* t-zirconium(IV) oxide: an optimally tuned hybrid (PBE-based, with a spin-orbit correction) offset of the lowest direct gap above the band gap, calculated with the optimally tuned hybrid 0.08 eV
* Mg2HgCdTe4 (I-42m): an optimally tuned hybrid (PBE-based, with a spin-orbit correction) offset of the lowest direct gap above the band gap, calculated with the optimally tuned hybrid 0.00 eV
* monoclinic AgMgGaSe3 (#8): an optimally tuned hybrid (PBE-based, with a spin-orbit correction) offset of the lowest direct gap above the band gap, calculated with the optimally tuned hybrid 0.04 eV
* Ga3SiCN3 (P3m1): an optimally tuned hybrid (PBE-based, with a spin-orbit correction) offset of the lowest direct gap above the band gap, calculated with the optimally tuned hybrid 0.00 eV
* forsterite (dimagnesium silicate) (#62): an optimally tuned hybrid (PBE-based) offset of the lowest direct gap above the band gap, calculated with the optimally tuned hybrid 0.00 eV, short-range HFX fraction αSR (tuned) 36.8 %, ⟨r²⟩ − ⟨r⟩² of the Wannier function used for tuning 0.83 Å²
* triclinic Bi3SbO7 (#2): an optimally tuned hybrid (PBE-based, with a spin-orbit correction) offset of the lowest direct gap above the band gap, calculated with the optimally tuned hybrid 0.09 eV
* tetragonal thallium gallium ditelluride (#140): an optimally tuned hybrid (PBE-based, with a spin-orbit correction) offset of the lowest direct gap above the band gap, calculated with the optimally tuned hybrid 0.00 eV
* monoclinic copper diphosphide (#14): an optimally tuned hybrid (PBE-based, with a spin-orbit correction) offset of the lowest direct gap above the band gap, calculated with the optimally tuned hybrid 0.02 eV
* defect chalcopyrite cadmium indium telluride (#82): an optimally tuned hybrid (PBE-based, with a spin-orbit correction) offset of the lowest direct gap above the band gap, calculated with the optimally tuned hybrid 0.00 eV
* K2NiF4-type CaNdAlO4 (#107): an optimally tuned hybrid (PBE-based) (remark: 4f levels left out) offset of the lowest direct gap above the band gap, calculated with the optimally tuned hybrid 0.56 eV, short-range HFX fraction αSR (tuned) 28.2 %, ⟨r²⟩ − ⟨r⟩² of the Wannier function used for tuning 1.16 Å²
* orthorhombic Ba5Ga6O14 (#36): an optimally tuned hybrid (PBE-based, with a spin-orbit correction) offset of the lowest direct gap above the band gap, calculated with the optimally tuned hybrid 0.09 eV
* orthorhombic La3BiO7 (#63): an optimally tuned hybrid (PBE-based, with a spin-orbit correction) offset of the lowest direct gap above the band gap, calculated with the optimally tuned hybrid 0.25 eV
* MgHg2Cd2Te5 (Cm): an optimally tuned hybrid (PBE-based, with a spin-orbit correction) offset of the lowest direct gap above the band gap, calculated with the optimally tuned hybrid 0.00 eV
* monoclinic Y2GaN3 (#15): an optimally tuned hybrid (PBE-based, with a spin-orbit correction) offset of the lowest direct gap above the band gap, calculated with the optimally tuned hybrid 0.43 eV
* aluminium nitride: an optimally tuned hybrid (PBE-based) offset of the lowest direct gap above the band gap, calculated with the optimally tuned hybrid 0.00 eV, short-range HFX fraction αSR (tuned) 30.1 %, ⟨r²⟩ − ⟨r⟩² of the Wannier function used for tuning 1.29 Å²
* tetragonal CuGa3P2Se2 (#115): an optimally tuned hybrid (PBE-based, with a spin-orbit correction) offset of the lowest direct gap above the band gap, calculated with the optimally tuned hybrid 0.00 eV
* BaCu2SnSe4 (Ama2): an optimally tuned hybrid (PBE-based, with a spin-orbit correction) offset of the lowest direct gap above the band gap, calculated with the optimally tuned hybrid 0.00 eV
* monoclinic AgAuO2 (#12): an optimally tuned hybrid (PBE-based, with a spin-orbit correction) offset of the lowest direct gap above the band gap, calculated with the optimally tuned hybrid 0.19 eV
* chalcopyrite silver selenogallate (#122): an optimally tuned hybrid (PBE-based, with a spin-orbit correction) offset of the lowest direct gap above the band gap, calculated with the optimally tuned hybrid 0.00 eV
* tetragonal ZnBeO2 (#122): an optimally tuned hybrid (PBE-based, with a spin-orbit correction) offset of the lowest direct gap above the band gap, calculated with the optimally tuned hybrid 0.00 eV
* monoclinic AgSbS16F6 (#15): an optimally tuned hybrid (PBE-based, with a spin-orbit correction) offset of the lowest direct gap above the band gap, calculated with the optimally tuned hybrid 0.04 eV
* GeSi7 (P-43m): an optimally tuned hybrid (PBE-based, with a spin-orbit correction) offset of the lowest direct gap above the band gap, calculated with the optimally tuned hybrid 0.00 eV
* Cu2MgSiTe4 (I-42m): an optimally tuned hybrid (PBE-based, with a spin-orbit correction) offset of the lowest direct gap above the band gap, calculated with the optimally tuned hybrid 0.06 eV
* tetragonal AgHg2AlS4 (#121): an optimally tuned hybrid (PBE-based, with a spin-orbit correction) offset of the lowest direct gap above the band gap, calculated with the optimally tuned hybrid 0.01 eV